Compound & Space group & Case & Method & Remark & Result \\
\hline
ζ-Fe2N-type W2C & - & - & r²SCAN+rVV10//rev-vdW-DF2 & not checked against measurements & enthalpy of formation at 298 K (harmonic approximation) -0.036 eV per atom \\
gaseous GaMe3(NCMe) & - & name: (acetonitrile)trimethylgallium & B2GP-PLYP-D3(BJ)//ωB97X-D3(BJ) & not checked against measurements & vertical ionization energy 8.54 eV; adiabatic ionisation potential (AIP) 7.49 eV; AEA 0.12 eV; vertical photodetachment energy of the anion 1.60 eV \\
amorphous InGaZnO4 generated with a cooling rate of 270 K/ps & - & O atom (bonded to 2 In and 1 Zn; 2.78 Å from the defect) at an O vacancy holding one H (charge +1; as H on metal; the missing O was bonded to 1 In, 1 Ga and 2 Zn; nearest metals Ga at 1.9 Å, In at 2.2 Å, Zn at 2.3 Å, Zn at 2.5 Å and Zn at 3.6 Å) & r²SCAN & not checked against measurements; a learned potential made the glass; includes a lasting rearrangement of the glass; without the cell's charged background, about 0.2 eV higher per unit of positive charge; with the core hole its sign may differ & initial-state chemical shift of the O 1s binding energy from its mean in the defect-free film -0.17 eV; initial-state chemical shift of the O 1s XPS binding energy from the same atom's defect-free value -0.26 eV \\
MnP-type NiSi & Pnma, #62 & Al_{Ni} & PBEsol & not checked against measurements & relaxation volume 7.1 Å³; slope of the defect formation energy versus biaxial strain in the (001) plane (tensile positive) -121 meV/%; ∂E_form/∂ε for [100] uniaxial loading with free lateral relaxation, tensile strain positive -5 meV/% \\
ZnF2 bulk & P42/mnm & etch reaction ZnF2(s) + HNMe2(g) → ZnF(NMe2)(g) + HF(g) & HSE06-D3(BJ)//r²SCAN+rVV10 & only r2SCAN+rVV10 has a lab check's verdict & ΔE_rxn per atom removed (overall reaction) 3.12 eV \\
reaction of Nb(CH3)3Cl2 with Si2H6 to form Nb(SiH3)(CH3)3Cl and SiH3Cl in the gas phase & - & - & CCSD(T)//ωB97X-D3(BJ) & not checked against measurements & ΔH of reaction at 298 K 68.7 kJ/mol \\
a-HfO2 with a surface OH coverage of 6.7 per nm² & - & reaction Ru(tmm)(CO)3 → Ru(tmm)(CO)2* + CO (Ru(tmm)(CO)3 = tricarbonyl(trimethylenemethane)ruthenium) at a full inhibitor layer of acetylacetone (enol) (bound by Hacac + OH* → C5H7O2* + H2O; 3.3 per nm²), A = 1.19 nm² per cell & optB88-vdW//r²SCAN+rVV10 & not checked against measurements; from a constrained structure, not a true saddle; one patch of a glass that a learned potential made & TS energy relative to separated reactants 3.38 eV; activation energy from the adsorbed state 4.11 eV; ΔETS, inhibited minus uninhibited surface, each at its best site 2.81 eV \\
an adatom of Na on free-standing monolayer 2H-MoS2 & - & - & dielectric-dependent range-separated hybrid r²SCAN & a shallow level, mostly set by the cell's size; depends on the cell's size; such values missed their lab check & (+1/0) charge transition level above the VBM 2.04 eV; (+1/0) charge transition level below the CBM 0.71 eV; defect level ε(+1/0) with respect to the vacuum level -4.62 eV \\
aqueous Ge(OH)3-Cl + H2O reaction (Ge-Cl cleavage) & - & associative reaction in pure water with 3 more waters included explicitly & LC-ωPBE-D3(BJ)/SMD//B3LYP-D4 & this method missed its lab check & ΔG‡(25 °C, largest rise from reactants or any earlier minimum) 32.6 kJ/mol; base-10 logarithm of the per-bond Eyring rate (s⁻¹) in neat water at 25 °C 7.1 \\
reaction Co(tmeda)(C2H5)Cl* → Co(tmeda)Cl* + C2H5* on Al/Co-terminated CoAl(110) & - & tmeda: tetramethylethylenediamine & harmonic transition-state theory on RPBE//rev-vdW-DF2 & the program warned about an electronic state; a lower path, on which other bonds change too, may exist; no saddle, as the path falls straight to the products & log10 of the rate constant of the forward reaction in s⁻¹ at 200 °C 11.9; log10 of the rate constant of the forward reaction in s⁻¹ at 300 °C 12.2; log10 of the rate constant of the forward reaction in s⁻¹ at 400 °C 12.4 \\
P42/nmc-phase Hf0.5Zr0.5O2 whose cation sites are 6.25% Mg and whose O sites are 3.12% vacant, the vacancies compensating the dopant & - & lattice-matched to the polar phase's (001) plane under -2% biaxial strain, own minimum-energy orientation, cation disorder from a single Hf15Zr15Mg2O62 SQS & LDA & not checked against measurements & orientationally averaged ε∞ 5.23 \\
M-phase (P21/c) Hf0.5Zr0.5O2 (001) film with 6 layers of metal ions and vacuum on both sides & - & 3 H2O adsorbed on each side of the slab per 27 Å² cell, alternating Hf and Zr cation planes & HSE06 on r²SCAN+rVV10 geometries & not checked against measurements; some molecules are loosely bound and turn easily; sensitive to the arrangement of H; the k-mesh can miss a band edge & EA (bulk band edge, higher-vacuum-level surface) 1.25 eV; bulk-referenced electron affinity (lower-vacuum-level side) 1.01 eV \\
4-atom In cluster supported on α-cristobalite SiO2(101) with a single-silanol density of 4.9 nm⁻² & - & lowest-lying isomer found, unreacted with the support & rev-vdW-DF2 & the same calculation in r2SCAN+rVV10 missed its lab check; a larger cell may hold a lower, longer shape; the flat form isn't level & island binding energy per atom with respect to well-separated adatoms (> 0 if bound) 0.81 eV; binding energy per atom relative to free atoms (positive = bound) 1.42 eV; E_2 + E_2 − EN (adsorbed clusters, N the total number of atoms) 1.77 eV \\
gaseous MoO(OEt)⁻ & - & triplet, anion of: ethoxooxomolybdenum & PBE0-D3(BJ)//ωB97X-D3(BJ) & the singlet is spin-contaminated, so the true gap is probably about twice this & singlet–triplet electronic energy gap (ES − ET) 0.28 eV \\
amorphous Ta2O5 with 4.7 OH per nm² & - & MoO2Cl2 adsorbed on a full inhibitor layer of acetic acid (bound by AcOH + OH* → C2H3O2* + H2O; 3.9 per nm²), less one molecule per cell,, 1.27 nm² cell, gas at 10 Pa & transition-state theory on optB88-vdW//r²SCAN+rVV10 & not checked against measurements; one patch of a glass that a learned potential made; the slab has a lower form; with estimated vibrations & log10 of the equilibrium site occupancy (fraction of sites) by the intact molecule at 400 °C, neglecting reactions -1.7 \\
dissociative ionization of gaseous RuHCl3 into RuCl3 + H⁺ + 2 e⁻ by electron impact & - & - & r²SCAN-D4//ωB97X-D3(BJ) & not checked against measurements; a ground state's spin is unsure & thermochemical threshold Eth(0 K) 15.91 eV \\
the intrinsic stacking fault on (111) in a random zinc-blende GaAs0.25Sb0.75 alloy & - & without segregation & r²SCAN & this method missed its lab check & areal fault energy 47.0 mJ/m² \\
SnTi2C MAX phase & P63/mmc, #194 & - & r²SCAN & not checked against measurements & total Fermi surface area, summed over both spins 23.3 Å⁻²; Fermi velocity averaged over the Fermi surface 5.74 ×10⁵ m/s; DOS at EF 0.415 states/(eV atom) \\
amorphous 3:1:1 indium-gallium-zinc oxide & - & Ga atom (neighbours O at 1.87, 1.90, 1.91 and 2.18 Å; H at 1.63 Å; nearest metal Zn at 2.98 Å; 1.63 Å from the defect) at an O vacancy holding one H (charge -1; as H on metal; the missing O was bonded to 3 In and 1 Ga; nearest metals Ga at 1.7 Å, In at 2.4 Å, In at 2.6 Å, In at 2.9 Å and In at 3.4 Å) & HSE06 on r²SCAN geometries & such values missed their lab check; a learned potential made the glass; it may ionize in a larger cell; metals trap two of the electrons, and in HSE06 such forms are almost never as stable as charge +1; includes a lasting rearrangement of the glass & ⁷¹Ga quadrupole coupling C_Q (eQV_zz/h) -13.1 MHz; EFG asymmetry parameter η 0.08 \\
neutral Sr atom interacting with a neutral Tl atom in vacuum & - & lowest-energy electronic solution found, vs. two non-interacting atoms & scalar-relativistic Hartree-Fock & not checked against measurements; lacks spin-orbit coupling, which matters here & pair potential V(r) at r = 3 Å 0.134 eV \\
wurtzite AlN doped with Y (16.7% of all cation sites), with the dopants filling adjacent c-planes in sequence & - & Al40Y8N48 cell at its equilibrium lattice parameters & LDA & - & ε⊥^S (static, E ⊥ c) 9.94; low-frequency dielectric constant for E ∥ c, clamped cell 10.57 \\
a-GaZnO (Ga:Zn = 1:2) & - & O atom (bonded to 4 Zn; 3.75 Å from the defect) at interstitial H (charge +1; as a hydroxyl; nearest metals Zn at 2.3 Å, Zn at 2.4 Å, Ga at 2.5 Å, Zn at 2.5 Å and Zn at 2.6 Å) & HSE06 on r²SCAN geometries & such values missed their lab check; a learned potential made the glass & C_Q(¹⁷O) 4.86 MHz \\
clean Ru(0001) & - & reaction Ru(chd)(CO)3 → Ru(chd)(CO)2* + CO* (Ru(chd)(CO)3 = tricarbonyl(1,3-cyclohexadiene)ruthenium) at a full inhibitor layer of pyridine (bound by pyridine → pyridine*; 2.5 per nm²), less one molecule per cell,, A = 1.57 nm² per cell & rev-vdW-DF2//r²SCAN+rVV10 & not checked against measurements; from a constrained structure, not a true saddle; other bonds change too & TS energy relative to separated reactants -3.44 eV; ΔETS, inhibited minus uninhibited surface, each at its best site -0.01 eV \\
amorphous 10:1:1 indium-gallium-zinc oxide & - & O atom (bonded to 4 In; 3.80 Å from the defect) at interstitial H (charge +1; as a hydroxyl; nearest metals Zn at 2.2 Å, In at 2.5 Å, In at 2.6 Å, In at 2.7 Å and In at 2.9 Å) & r²SCAN & such values missed their lab check; a learned potential made the glass & C_Q(¹⁷O) 1.96 MHz; EFG asymmetry parameter η 0.45 \\
Li5Ni3N3 & P-62m & r2SCAN structure & r²SCAN & - & Fermi velocity averaged over the Fermi surface 6.13 ×10⁵ m/s \\
hydroxylated monoclinic ZrO2(-111), with 2.3 terminal OH, 2.3 bridging OH and 2.3 H2O per nm² & - & reaction O-H* + GaMe3 → O-GaMe2* + CH4 (first ligand exchange), A = 1.33 nm² per surface cell & HSE06-D3(BJ)//r²SCAN+rVV10 & not checked against measurements; other bonds change too & binding energy before reaction (negative if bound) -1.15 eV \\
amorphous 1:3:2 indium-gallium-zinc oxide & - & Zn atom (bonded to 4 O at 1.87 to 2.03 Å), defect-free, melt-quenched sample 5 & HSE06 on r²SCAN geometries & such values missed their lab check; a learned potential made the glass & zinc-67 quadrupolar coupling C_Q -17.2 MHz \\
Mo at the Σ11 (113)[1-10] symmetric tilt grain boundary in fcc Cu & - & substitutional at Cu site, 4.72 solute atoms/nm² & LDA + Landauer transport & the same calculation in r2SCAN missed its lab check on pure metals' clean boundaries; what a magnetic solute adds depends strongly on the functional; the functionals differ on the solute's moment; may not be converged; its magnetic state is unsure & RA_↑ 2.25 fΩ m²; specific resistance for spin-down electrons 2.25 fΩ m² \\
pristine MgO(100) & - & C atom (bonded to 3 H and Si; one of 3 alike) of intact adsorbed SiMe3(NMe2), surface coverage 0.71 nm⁻² & r²SCAN ΔSCF on r²SCAN+rVV10 geometries & not checked against measurements & ΔEB(C 1s) relative to C bound to one Si and 3 H in gaseous (CH3)3SiN(CH3)2 -0.40 eV; initial-state C 1s binding-energy shift vs. C bound to 3 H and Si in gas-phase (dimethylamino)trimethylsilane (DMATMS) 0.64 eV; electronic relaxation component of the C 1s core-electron binding energy (CEBE) shift from C coordinated by 3 H and one Si in gas-phase N,N-dimethyltrimethylsilylamine -1.04 eV \\
gas-phase dissociative electron attachment e⁻ + Ga(CH2tBu)Cl2 → Ga(CH2tBu)Cl + Cl⁻ & - & - & r²SCAN-D4//ωB97X-D3(BJ) & not checked against measurements & thermochemical threshold Eth(0 K) 0.74 eV \\
B2 IrLu & - & structure optimized with r2SCAN & r²SCAN + SOC & - & specific Sharvin conductance, (001) plane 0.239 ×10¹⁵ S/m²; specific Sharvin conductance, (110) plane 0.264 ×10¹⁵ S/m²; specific Sharvin conductance, (111) plane 0.273 ×10¹⁵ S/m² \\
polar Pca2₁ phase of ZrO2 with 6.25 cat.% Er and compensating vacancies on 1.56% of O sites & - & fully relaxed, single Zr30Er2O63 SQS & LDA & - & average low-frequency dielectric constant at constant strain 24.9; εaa(0) at fixed strain, a being the long axis 21.0; static dielectric constant along b at fixed strain 26.2; clamped static relative permittivity along the polar axis c 27.5 \\